Calculated properties

beta-Si3N4, palladium substitutional on silicon, charge -3, spin 1/2, about C1 symmetry, nucleus: N with 2 Si at 1.63 to 1.65 Å and 1 Pd at 2.01 Å, 2.01 Å from the atom with the most spin by PBEsol on HSE06 geometries -> isotropic hyperfine parameter A_iso of ¹⁴N 7.25 MHz, dipolar hyperfine coupling T of ¹⁴N (A∥ = A_iso + 2T) 2.50 MHz, ¹⁴N quadrupole coupling constant e²qQ/h -1.57 MHz, spin-up minus spin-down electron count in the atom's Voronoi cell 0.055 electrons
Rh at the Σ11 (332)[1-10] symmetric tilt grain boundary in bcc Mo, substituting for Mo 3.8 Å from the boundary plane, one solute atom per 0.93 nm² by r²SCAN (remark: this method missed its lab check) -> E_seg vs. substitutional solute in bulk Mo (E_seg < 0: segregation favored) -0.35 eV
O6 Pb2 Ti1 Zr1 [R3m, No. 160], interstitial platinum by DD-RSH-CAM (remark: a lower state may be missing; a further charge may be stable; this method missed its lab check) -> minimum stable charge state 0.00 e
aqueous oxidation of the Ge-H bond of GeH(SiH3)2-H (a SiGe cluster model) by H2O2 with HCl, 3 further explicit waters, etchant at 1 mol/L, its parts already together, one-step oxidation by r2SCAN-D4/SMD//B3LYP-D4 (remark: this method missed its lab check; B3LYP-D4 and ωB97M-V disagree, so the saddle may be misplaced; ωB97M-V's barriers for Ge and SiGe are far above those from measured etch rates) -> free energy of activation ΔG_act (25 °C, max. rise from reactants or any prior minimum) 75.9 kJ/mol, log10(k_Eyring/s⁻¹) per bond at 25 °C with 1 mol/L pre-associated etchant -0.5
amorphous In-Ga oxide (In:Ga = 1:2), In atom (bonded to 6 O; 3.18 Å from the defect) at an O vacancy holding one H (charge -1; as H on metal; the missing O was bonded to 2 Ga; nearest metals Ga at 1.4 Å, Ga at 1.7 Å, Ga at 2.6 Å, In at 2.9 Å and In at 3.5 Å) by r²SCAN (remark: not checked against measurements; a learned potential made the glass; metals trap two of the electrons, and in HSE06 such forms are almost never as stable as charge +1; without the cell's charged background, about 0.2 eV higher per unit of positive charge; with the core hole its sign may differ) -> In 1s binding energy shift in the initial-state approximation, relative to the In mean in the pristine film -0.65 eV, initial-state indium 1s core-electron binding energy minus that of the same atom without the defect -0.06 eV
gas-phase ion-pair formation e⁻ + NiF(iPr-amd) → NiF⁻ + iPr-amd⁺ (rearranged) + e⁻, iPr-amd: N,N'-diisopropylacetamidinato by r2SCAN-D4//ωB97X-D3(BJ) (remark: not checked against measurements; a ground state's spin is unsure) -> thermochemical onset at 0 K 8.17 eV
F_O in amorphous In-Ga-Zn-O (In:Ga:Zn = 1:4:1), charge +1, as a fluoride ion, with F bonded to Ga at 1.97 Å, Ga at 2.15 Å by r²SCAN (remark: a learned potential made the glass) -> highest harmonic vibrational frequency of the defect atoms (host fixed) 345 1/cm, q_Bader of that F -0.81 e
a-InZnO (In:Zn = 2:1), O atom (bonded to 2 In and 1 Zn; to 3 In and 1 Zn without the defect; 1.60 Å from the defect) at an O vacancy (charge +2; the missing O was bonded to 3 In and 1 Zn; nearest metals In at 2.3 Å, In at 2.5 Å, In at 2.6 Å, In at 2.8 Å and Zn at 2.9 Å) by LAK on r2SCAN geometries (remark: such values missed their lab check; a learned potential made the glass; includes a lasting rearrangement of the glass) -> electric quadrupole coupling constant C_Q of the O-17 nucleus -4.46 MHz
reaction Si2Cl6* → 2 SiCl3* on Si-terminated tetragonal MoSi2(112) precovered with 3.0 (Cp) per nm², 1.65 nm² cell by harmonic transition-state theory on rev-vdW-DF2 (remark: this method missed its lab check on clean surfaces' barriers; the surface itself rearranges; the layer rearranges into a higher form than its reference, and a lower one may exist; the search may have missed a lower arrangement of the layer; DFT didn't follow the whole path; may be too fast, as any rise to the separated fragments isn't counted; further bonds break past the saddle) -> log10(kf/s⁻¹) at 200 °C -8.9, log10(kf/s⁻¹) at 300 °C -5.3, log10(kf/s⁻¹) at 400 °C -2.7, decadic logarithm of the reactive sticking coefficient at 300 °C in the absence of blocking by the layer -17.3
clean NiSi(010) surface (indexed in Pnma with b as the shortest axis), surface Ni atom (bonded to H and 4 Si, and to Si of the adsorbate; 0.2 Å above the adsorbate-free surface's top heavy atom) beside intact adsorbed SiH3(NEt2), coverage 0.89 per nm² by RPBE ΔSCF on r2SCAN+rVV10 geometries (remark: its lab check passed, but had no case like this; the thin slab distorts; the surface is metastable, as it has a lower form) -> nickel 2p3/2 core-electron binding energy shift (ΔCEBE) from the same level in the substrate 0.02 eV
a-GaZnO (Ga:Zn = 2:1), O atom (neighbours Ga at 1.85 Å (which has 4 O), Ga at 1.87 Å (5 O), Zn at 1.98 Å (4 O); 3.85 Å from the defect) at interstitial H (charge -1; as H on metal; nearest metals Ga at 1.6 Å, Ga at 2.0 Å, Ga at 2.5 Å, Ga at 3.1 Å and Zn at 3.4 Å) by r²SCAN (remark: such values missed their lab check; a learned potential made the glass; usually not the lowest form at this charge) -> electric quadrupole coupling constant C_Q of the O-17 nucleus 2.74 MHz, electric-field-gradient (EFG) asymmetry η 0.80
MoH2Cl2 + BH3 → MoH3Cl + BH2Cl (gas-phase ligand exchange) by transition-state theory with Eckart tunneling on CCSD(T)//ωB97X-D3(BJ) (remark: not checked against measurements; in ωB97M-V at 300 °C it's limited by the products' separation, so only an upper bound; overstated, as the saddle lies below the reactants; the pair may be trapped as a complex; its basis overbinds saddles with such heavy atoms, so the barrier is probably too low) -> log₁₀[k∞(100 °C)/(cm³ molec⁻¹ s⁻¹)] -17.2, log₁₀[k∞(200 °C)/(cm³ molec⁻¹ s⁻¹)] -15.4, log₁₀[k∞(300 °C)/(cm³ molec⁻¹ s⁻¹)] -14.3, log₁₀[k∞(400 °C)/(cm³ molec⁻¹ s⁻¹)] -13.4
amorphous oxide with a metal composition of In:Ga:Zn = 2:1:2, Ga atom (with a share of the trapped electrons; neighbours O at 1.94, 1.96 and 1.97 Å; nearest metal Zn at 2.61 Å; 1.34 Å from the defect) at an O vacancy (charge 0; the missing O was bonded to 2 Ga and 1 Zn; nearest metals Ga at 1.3 Å, Zn at 1.9 Å, Ga at 2.7 Å, Zn at 2.8 Å and In at 3.4 Å) by LAK on r2SCAN geometries (remark: such values missed their lab check; a learned potential made the glass; includes a lasting rearrangement of the glass) -> nuclear quadrupole coupling constant C_Q of ⁷¹Ga -24.6 MHz, electric-field-gradient (EFG) asymmetry η 0.12
unmodified (-111) face of monoclinic-phase ZrO2, etch step *OH + *OH → *O + H2O(g) (H2O forming from OH and a neighbouring OH; once the site has reacted with 2 HF), 1.33 nm² cell by ωB97M-V//r2SCAN+rVV10 (remark: not checked against measurements; a better way to the gas may need less) -> desorption energy of the volatile product 1.84 eV
a-GaZnO (Ga:Zn = 1:5), O atom (bonded to 4 Zn at 1.87 to 2.08 Å), defect-free, quenched sample 4 by LAK on r2SCAN geometries (remark: such values missed their lab check; a learned potential made the glass; the sign means little, as η is near 1) -> electric quadrupole coupling constant C_Q of the O-17 nucleus -2.07 MHz
zinc blende GaN with Ca on 16.7% of the cation sites and Nb on 8.33% of the cation sites, stress-free, one quasi-random Ga36Ca8Nb4N48 cell by HSE06 on r2SCAN+rVV10 geometries (remark: this method missed its lab check) -> computed bandgap energy (counting any defect levels) 1.67 eV
slab model of the orthorhombic Pca21 Hf0.5Zr0.5O2 (010) surface (free-standing, 6 cation layers), polar axis c, Hf and Zr in alternate planes, 2×1 cell, bare, doped with 2 Y for Hf and 1 O vacancy per 53 Å² cell, dopants in the middle layers by one-shot HSE06 on r2SCAN+rVV10 orbitals and geometries (remark: not checked against measurements; the k-mesh can miss a band edge) -> ionisation potential referenced to the higher of the two faces' vacuum levels 8.85 eV, E_vac − E_VBM at the surface with the lower E_vac 8.71 eV, electron affinity (E_vac − EC), higher-E_vac face 4.02 eV, electron affinity of the surface with the lower vacuum level 3.88 eV, computed bandgap energy (counting any surface states) 4.82 eV
a-Al2O3 with 7.2 F/nm², ligand transfer F* + Ga(CH3)3 → CH3* + GaF(CH3)2, which hands CH3 to a top Al atom (originally bonded to 2 O and 2 F), 1.11 nm² cell by transition-state theory on ωB97M-V//r2SCAN+rVV10 (remark: r2SCAN+rVV10 missed its lab check on barriers; a higher saddle may lie on the way; one patch of a glass that a learned potential made; the products lie above the transition state; the saddle may be that of another motion; the surface is metastable, as it has a lower form) -> log10(rate/s⁻¹) per free site, from the gas at 1 Torr and 250 °C 3.8, log10(rate/s⁻¹) per free site, from the gas at 1 Torr and 350 °C 3.1
Ca/Ti co-substituted wurtzite AlN with cation-site fractions of 16.7% Ca and 16.7% Ti, (0001) film at -2% biaxial strain, one quasi-random Al32Ca8Ti8N48 cell, uniform polarization reversal through the layered hexagonal structure by r²SCAN (remark: the same calculation in r2SCAN+rVV10 missed its lab check; real films switch at far lower fields) -> intrinsic coercive field from the maximum slope of the switching path, forward 40.4 MV/cm, intrinsic coercive field for backward switching, from the steepest slope of the energy path 40.0 MV/cm
near-interface oxygen vacancy in a-La2O3/a-SiO2, 0.3 Å into the amorphous SiO2 from interface 1, total charge 0, reaction: the O vacancy + H2 → 2 H on its cations by HSE (remark: one path at one site in one model; may include a change elsewhere in the stack; not checked against measurements) -> ΔEIS vs. neutral site + H2(g) 0.49 eV, apparent reaction barrier measured from the isolated neutral site and gaseous H2 0.55 eV, final-state energy relative to the isolated neutral site and gas-phase H2 -0.47 eV
amorphous oxide with a metal composition of In:Ga:Zn = 4:1:1, In atom (bonded to 6 O; 3.99 Å from the defect) at interstitial H (charge -1; as a hydroxyl; nearest metals Ga at 2.4 Å, In at 2.7 Å, In at 2.7 Å, In at 2.9 Å and In at 3.1 Å) by r²SCAN (remark: not checked against measurements; a learned potential made the glass; metals trap two of the electrons, and in HSE06 such forms are almost never as stable as charge +1; includes a lasting rearrangement of the glass; without the cell's charged background, about 0.2 eV higher per unit of positive charge; with the core hole its sign may differ) -> In 1s binding energy shift in the initial-state approximation, relative to the In mean in the pristine film -0.22 eV, initial-state indium 1s core-electron binding energy minus that of the same atom without the defect -0.51 eV
SiH2Cl2 on Si-terminated PtSi(011) (cell axes b < a < c) pre-covered with 17.7 Pt/nm², 1.58 nm² cell by r2SCAN+rVV10//rev-vdW-DF2 (remark: the same calculation in rev-vdW-DF2 missed its lab check on clean surfaces; an adsorbed state may be short-lived; it may split as it lands; it binds differently on the clean surface) -> ΔE_ads relative to the clean surface (positive = weaker adsorption) -0.42 eV
o-HfO2 [Pca2_1, No. 29], tantalum substitutional on hafnium, charge 0, spin 1/2, about C1 symmetry, nucleus: O with 1 Ta at 2.02 Å and 2 Hf at 2.13 to 2.15 Å, 2.02 Å from the atom with the most spin by r2SCAN on HSE06 geometries (remark: the electron may be partly the host's own; in a test radical the isotropic part was over 25% off the all-electron value) -> ¹⁷O A_iso 0.23 MHz, anisotropic ¹⁷O hyperfine coupling constant b (A∥ = a + 2b) -2.63 MHz
Ta [Im-3m, No. 229], substitutional Y (Ta site) at the 1/2⟨111⟩ dislocation of edge character, Burgers vector 1/2⟨111⟩, line along ⟨112⟩, glide plane (110), one defect per 8.0 Å of line by GGA-PBEsol -> nearest-neighbor distance of Y at the dislocation core 2.94 Å, q_Löwdin(Y) at the dislocation core -0.18 e, distance from the dislocation core center to the most stable site 1.8 Å, ΔV/V (Voronoi) of its most favorable site in the clean core 11.4 %